First-principles data

Q: What does RPBE ΔSCF on r²SCAN+rVV10 geometries give for a surface Ni atom (bonded to 3 Si, and to N of the adsorbate; level with the adsorbate-free surface's top heavy atom) beside reacted NO (split into N (on Ni and Si) and O (on Si)) on clean NiSi(010) (Pnma setting, b the shortest axis) (0.89 nm⁻² coverage) (remark: its lab check passed, but had no case like this; the thin slab distorts; the surface is metastable, as it has a lower form; its calibration, in a metal, may not carry over; other products may be lower)?
A: The Fermi-referenced Ni 2p3/2 XPS binding energy calibrated to a single measured peak is 852.61 eV.

Q: What does r²SCAN ΔSCF on r²SCAN+rVV10 geometries give for a surface Ni atom (bonded to 6 Al and 4 Ni, and to S of the adsorbate; 0.1 Å above the adsorbate-free surface's top heavy atom) beside intact adsorbed H2S on bare (110) face of NiAl (1.08 nm⁻² coverage) (remark: its lab check passed, but had no case like this)?
A: The Fermi-referenced Ni 2p3/2 XPS binding energy calibrated to a single measured peak is 852.78 eV, the Ni 2p3/2 CLS relative to the substrate component is -0.09 eV, the ΔBE_initial(Ni 2p3/2) vs. substrate peak is 0.05 eV and the core-hole screening contribution to the Ni 2p3/2 BE shift relative to the substrate signal is -0.14 eV.